Simulation summary

optB88-vdW on rev-vdW-DF2 geometries run on bare (110)-oriented tungsten surface, ordered monolayer of the amine C10H6F17N (R-NH2 → RNH2*, R = 1H,1H,2H,2H-perfluorodecyl), 2.36 molecules per nm², 1 per cell (remark: not checked against measurements) finished: ΔE_rxn per molecule (vs uncoated surface + gas, negative if favourable) = -2.37 eV
RPBE//rev-vdW-DF2 run on dissociation of adsorbed CNH2 to adsorbed NH2 and C on the Rh(111) surface with atomic carbon preadsorbed at a coverage of 4.0 nm⁻², 1.01 nm² cell (remark: the layer rearranges into a higher form than its reference, and a lower one may exist) finished: E_a from the adsorbed reactant = 2.10 eV, E_a of the reverse step, with the products adsorbed apart as the reference = 0.99 eV, TS energy shift, covered minus clean surface, gas-referenced = 0.39 eV
PBEsol run on CaF2-type NiSi2, Sb_Ni defect (remark: not checked against measurements) finished: ΔE_f at a hydrostatic volume change ΔV/V_0 = -1.5% = 406 meV, ΔE_f at a hydrostatic volume change ΔV/V_0 = +1.5% = -393 meV, change in defect formation energy at -2% biaxial strain in the (001) plane = 483 meV, change in defect formation energy at +2% biaxial strain in the (001) plane = -154 meV, change in defect formation energy at -1% strain under uniaxial stress along [100] = 61 meV, change in defect formation energy at +1% strain under uniaxial stress along [100] = -28 meV
r2SCAN+rVV10 run on SiH3Cl adsorbate on the clean (110) surface of molybdenum, coverage 0.89 per nm², intact (remark: at best metastable, as a reacted form is lower in r2SCAN+rVV10) finished: surface deformation energy = 0.17 eV, distortion energy of the adsorbate, E_dist,ads = 2.67 eV, interaction energy of the deformed adsorbate and surface = -5.68 eV, adsorption energy contribution from nonlocal vdW correlation = -0.33 eV, adsorption ΔZPE = -0.06 eV, ω_max of the adsorbate (harmonic) = 1608 cm-1